First-principles data

crystal & space group & system & experiment & theory & remark & result \\
\hline
Bi4Te3Se3 & - & sheet & - & DFT (PBE) & - & hole mass (harmonic mean over directions) 1.379 m_e \\
ZnCl2 & - & nanosheet & - & PBE+U & - & calculated band gap 4.58 eV \\
AuPdSn2 & P-31m & - & - & DFT (PBE) & doubtful & density of states within about 0.4 eV of the Fermi level 0.359 states/eV per atom \\
trigonal BaSi2 & #164 & shear strain of +4.5% between the [11-20] and [0001] directions & - & DFT (r2SCAN) & doubtful & mean Fermi velocity 5.694 10⁵ m/s \\
Cs2Pb2Br3I3 & #47 & external pressure of 2 GPa & - & DFT (PBE) & - & hole mass (harmonic mean over directions) 0.079 m_e \\
HfWN2 & #187 & - & - & PET-OMAD-S (machine-learned potential) & - & elastic constant C44 151.5 GPa; Poisson's ratio (Hill average) 0.303; longitudinal speed of sound in a polycrystal 5.528 km/s; transverse speed of sound in a polycrystal 2.940 km/s; elastic Debye temperature 445.1 K \\
InGaAl2O6 & #8 & -1% (001) biaxial strain & - & DFT (LDA) & - & calculated band gap 2.76 eV \\
SrPbTi2O6 & #121 & - & Pb0.5Sr0.5TiO3 (alloy): optical gap 3.55 eV (film) & mBJ & - & calculated band gap 2.60 eV \\